Calculated properties

bare α-Al2O3(0001), surface O atom (bonded to 2 Al, and to Si of the adsorbate; 0.4 Å above the adsorbate-free surface's top heavy atom) beside intact adsorbed SiHCl3, coverage 0.73 per nm² / r2SCAN ΔSCF on r2SCAN+rVV10 geometries (remark: its lab check passed, but had no case like this; at best metastable, as a reacted form is lower; a bond of the surface opens) / EB(O 1s) (adsorbate-free surface E_vac = 0, calibrated to one experimental line) 537.25 eV / O 1s BE shift from the substrate signal 1.91 eV / initial-state contribution to the O 1s core-level shift relative to the substrate peak 1.86 eV / final-state term of ΔEB(O 1s) relative to the substrate peak 0.05 eV
clean (-111) face of HfO2 in the monoclinic phase, surface O atom (bonded to 2 Hf, and to In of the adsorbate; level with the adsorbate-free surface's top heavy atom) beside intact adsorbed InMe3, adsorbate coverage of 0.76 per nm² / HSE06 ΔSCF on r2SCAN+rVV10 geometries (remark: its lab check passed, but had no case like this) / EB(O 1s) (adsorbate-free surface E_vac = 0, calibrated to one experimental line) 534.71 eV / O 1s BE shift from the substrate signal -0.78 eV
sandwich of non-crystalline HfO2 between TiN(001) slabs (oxygen content raised by 5.2 atoms per nm²), added O atom (bonded to 1 Ti at 1.80 Å and 2 Hf at 2.17 to 2.24 Å; 1.8 Å into the amorphous HfO2 from the electrode's outer plane) at interstitial O (1.8 Å into the amorphous HfO2 from the electrode's outer plane) in a stack / r2SCAN ΔSCF (remark: atoms' shifts narrowly missed their lab check; one small model of the interface; the stack has a lower, rebuilt form; includes a wider rearrangement of the stack; atoms move off their sites; the oxide's binding energies are probably too high) / O 1s core-level binding energy referenced to EF and calibrated against one experimental peak 529.81 eV
(0001) face of ruthenium with 25% of its hcp hollows filled by oxygen in a 2×2 superstructure, O atom (in CO; bonded to C) of reacted COS (split into CO (on Ru) and S (on Ru)), adsorbate coverage of 0.99 per nm² / r2SCAN ΔSCF on r2SCAN+rVV10 geometries (remark: its lab check passed, but had no case like this; other products may be lower) / O 1s core-level binding energy relative to EF (calibrated against one experimental peak) 531.85 eV
fluorinated anatase TiO2(001), with 4.7 terminal F per nm², surface O atom (bonded to 3 Ti; 1.9 Å below the surface's top heavy atom; one of 9 alike) / r2SCAN ΔSCF on r2SCAN+rVV10 geometries (remark: its lab check passed, but had no case like this; the real surface's full reconstruction is left out) / O 1s binding energy (referenced to the vacuum level, calibrated to one measured line) 536.66 eV / O 1s BE shift from the substrate signal 0.05 eV / initial-state contribution to the O 1s core-level shift relative to the substrate peak -0.15 eV / final-state term of ΔEB(O 1s) relative to the substrate peak 0.20 eV
bare Ir(111), O atom (bonded to C and Al, and to Ir of the surface) of intact adsorbed AlMe2(OiPr), coverage 0.98 per nm² / PBEsol ΔSCF on r2SCAN+rVV10 geometries (remark: its lab check passed, but had no case like this; partly dissociated, with a bond stretched by over 18%) / O 1s core-level binding energy relative to EF (calibrated against one experimental peak) 531.20 eV
hydroxylated monoclinic ZrO2(-111), with 4.5 bridging OH per nm², surface O atom (bonded to 2 Zr, and to Hf of the adsorbate; 0.3 Å below the adsorbate-free surface's top heavy atom) beside the adsorbed product of the step O-H* + O-Hf(C5H5)(NMe2)2* → (O)2Hf(C5H5)(NMe2)* + HNMe2 (earlier: HfCp(NMe2)3 binds at O-H and loses NMe2 as HNMe2), coverage 0.75 per nm² / r2SCAN ΔSCF on r2SCAN+rVV10 geometries (remark: its lab check passed, but had no case like this; the product may have lower forms) / EB(O 1s) (adsorbate-free surface E_vac = 0, calibrated to one experimental line) 534.71 eV / O 1s BE shift from the substrate signal 0.05 eV / initial-state contribution to the O 1s core-level shift relative to the substrate peak -0.02 eV / final-state term of ΔEB(O 1s) relative to the substrate peak 0.07 eV
hydroxylated (111) surface of MgO with a bridging OH coverage of 13.1 nm⁻², O atom (in C2F3O2; bonded to C, and to 3 Mg of the surface) of the adsorbed product of the step OH* + CF3COOH → O2CCF3* + H2O, adsorbate coverage of 1.09 per nm² / r2SCAN ΔSCF on r2SCAN+rVV10 geometries (remark: its lab check passed, but had no case like this; the product may have lower forms) / EB(O 1s) (adsorbate-free surface E_vac = 0, calibrated to one experimental line) 535.71 eV / O 1s BE shift from the substrate signal 3.48 eV / initial-state contribution to the O 1s core-level shift relative to the substrate peak 3.03 eV / final-state term of ΔEB(O 1s) relative to the substrate peak 0.45 eV
hydroxylated wurtzite ZnO(0001), with 5.6 bridging OH per nm², surface O atom (bonded to 2 H and Zn; donating 2 H bonds to O; 0.6 Å above the adsorbate-free surface's top heavy atom) beside reacted BCl3 (split into BCl (on O) and 2 × Cl (on Zn)), coverage 0.92 per nm² / r2SCAN ΔSCF on r2SCAN+rVV10 geometries (remark: its lab check passed, but had no case like this; the slab has an unscreened polarization field; the slab's own field lowers the top's lines by roughly 0.2 eV against the substrate's; other products may be lower) / EB(O 1s) (adsorbate-free surface E_vac = 0, calibrated to one experimental line) 536.14 eV / O 1s BE shift from the substrate signal 2.87 eV / initial-state contribution to the O 1s core-level shift relative to the substrate peak 1.02 eV
hydroxylated α-cristobalite SiO2(101) (single silanols, 4.9 OH/nm²), surface O atom (bonded to Si, and to Zn of the adsorbate; 0.3 Å below the adsorbate-free surface's top heavy atom) beside the adsorbed product of the step O-SiMe3* + ZnEt2 → O-ZnEt* + SiMe3Et (earlier: SiMe3(NMe2) binds at O-H and loses NMe2 as HNMe2), adsorbate coverage of 0.61 per nm² / HSE06 ΔSCF on r2SCAN+rVV10 geometries (remark: its lab check passed, but had no case like this; the product may have lower forms) / EB(O 1s) (adsorbate-free surface E_vac = 0, calibrated to one experimental line) 536.29 eV / O 1s BE shift from the substrate signal -1.66 eV
orthorhombic Hf0.5Zr0.5O2 between W(001) electrodes with 6.0 more O per nm², added O atom (bonded to 4 W at 1.95 to 2.12 Å; in the electrode's outer plane that the polarization points away from) at interstitial O (in the electrode's outer plane that the polarization points away from) in a stack / r2SCAN ΔSCF (remark: atoms' shifts narrowly missed their lab check; one small model of the interface; the stack has a lower, rebuilt form; the oxide's binding energies are probably too high) / O 1s core-level binding energy referenced to EF and calibrated against one experimental peak 532.12 eV
gaseous sulfur dioxide (SO2), O atom (bonded to S; one of 2 alike), molecule in isolation / PBEsol ΔSCF on r2SCAN+rVV10 geometries / O 1s binding energy (referenced to the vacuum level, calibrated to one measured line) 539.94 eV / O 1s binding energy shift relative to O bonded to 2 H in gas-phase H2O 0.04 eV
bare rutile SnO2(110), O atom (in ClMoO2; bonded to Mo) of the adsorbed product of the step MoO2Cl2 → MoO2Cl* + Cl*, coverage 0.78 per nm² / PBEsol ΔSCF on r2SCAN+rVV10 geometries (remark: its lab check passed, but had no case like this; the product may have lower forms; less sure, as electrons probably drifted into a level that the hole pulls down) / EB(O 1s) (adsorbate-free surface E_vac = 0, calibrated to one experimental line) 537.42 eV / O 1s BE shift from the substrate signal 0.59 eV
4H-SiC(0001), with one OH on each top Si atom, surface O atom (bonded to H and Si, and to Hf of the adsorbate; donating an H bond to O; level with the adsorbate-free surface's top heavy atom; one of 3 alike) beside intact adsorbed HfF4, coverage 1.02 per nm² / r2SCAN ΔSCF on r2SCAN+rVV10 geometries (remark: its lab check passed, but had no case like this; an idealized termination) / EB(O 1s) (adsorbate-free surface E_vac = 0, calibrated to one experimental line) 537.49 eV
OH-terminated amorphous InGaZnO4 (6.9 OH nm⁻²), surface O atom (bonded to H, and to Zr of the adsorbate; accepting an H bond from O, donating an H bond to O; 1.5 Å below the adsorbate-free surface's top heavy atom) beside the adsorbed product of the step O-Zr(NEtMe)3* + H2O → O-Zr(NEtMe)2(OH)* + HNEtMe (earlier: Zr(NEtMe)4 binds at O-H and loses NEtMe as HNEtMe), adsorbate coverage of 0.86 per nm² / PBEsol ΔSCF on r2SCAN+rVV10 geometries (remark: its lab check passed, but had no case like this; one small patch, and a learned potential made the glass; the surface is metastable, as it has a lower form; the product may have lower forms) / EB(O 1s) (adsorbate-free surface E_vac = 0, calibrated to one experimental line) 535.49 eV / O 1s BE shift from the substrate signal 0.85 eV
gaseous tetraisopropoxozirconium (Zr(OiPr)4), O atom (bonded to C and Zr; one of 4 alike), molecule in isolation / r2SCAN ΔSCF on r2SCAN+rVV10 geometries (remark: its lab check passed, but lacked some of these elements) / O 1s binding energy (referenced to the vacuum level, calibrated to one measured line) 536.29 eV / O 1s binding energy shift relative to O bonded to 2 H in gas-phase H2O -3.61 eV / O 1s CLS in the initial-state approximation, relative to O bonded to 2 H in an isolated H2O molecule -0.91 eV / final-state term of ΔBE(O 1s) vs. gas-phase H2O (reference O bonded to 2 H) -2.70 eV
NH2- and NH-covered beta-phase Si3N4(0001) (6.0 and 6.0 per nm², respectively), O atom (bonded to N of the surface; accepting 2 H bonds from N) of adsorbed atomic O, adsorbate coverage of 0.67 per nm² / PBEsol ΔSCF on r2SCAN+rVV10 geometries (remark: its lab check passed, but had no case like this; at best metastable, as a reacted form is lower) / EB(O 1s) (adsorbate-free surface E_vac = 0, calibrated to one experimental line) 534.62 eV
clean RuAl(110), O atom (bonded to C; one of 2 alike) of intact adsorbed Cr(CO)6, adsorbate coverage of 1.00 per nm² / r2SCAN ΔSCF on r2SCAN+rVV10 geometries (remark: its lab check passed, but had no case like this; at best metastable, as a reacted form is lower; a charge-transfer final state, so the main line may lie higher) / O 1s core-level binding energy relative to EF (calibrated against one experimental peak) 532.00 eV
Si(111), with one OH on each top Si atom, surface O atom (bonded to H and Si, and to Hf of the adsorbate; 0.1 Å below the adsorbate-free surface's top heavy atom; one of 2 alike) beside the adsorbed product of the step O-H* + HfCl4 → O-HfCl3* + HCl, coverage 0.87 per nm² / PBEsol ΔSCF on r2SCAN+rVV10 geometries (remark: its lab check passed, but had no case like this; an idealized termination; the product may have lower forms) / EB(O 1s) (adsorbate-free surface E_vac = 0, calibrated to one experimental line) 537.10 eV
bare W(110), O atom (in C5O5W; bonded to C, and to 2 W of the surface) of the adsorbed product of the step W(CO)6 → W(CO)5* + CO*, coverage 0.88 per nm² / RPBE ΔSCF on r2SCAN+rVV10 geometries (remark: its lab check passed, but had no case like this; the product may have lower forms) / O 1s core-level binding energy relative to EF (calibrated against one experimental peak) 531.41 eV
O(2×1)/Mo(110) with threefold-hollow adsorption at θ_O = 0.5, O atom (bonded to N, and to Mo of the surface) of intact adsorbed N2O, adsorbate coverage of 0.89 per nm² / PBEsol ΔSCF on r2SCAN+rVV10 geometries (remark: at best metastable, as a reacted form is lower) / O 1s core-level binding energy relative to EF (calibrated against one experimental peak) 531.06 eV
(111) surface of TiN with a full oxygen overlayer where the next nitrogen layer would lie and hydrogen on every third oxygen atom, surface O atom (bonded to 3 Ti, and to Hf of the adsorbate; 0.2 Å above the adsorbate-free surface's top heavy atom) beside intact adsorbed HfI4, adsorbate coverage of 1.08 per nm² / PBEsol ΔSCF on r2SCAN+rVV10 geometries (remark: its lab check passed, but had no case like this; an idealized termination) / O 1s core-level binding energy relative to EF (calibrated against one experimental peak) 531.42 eV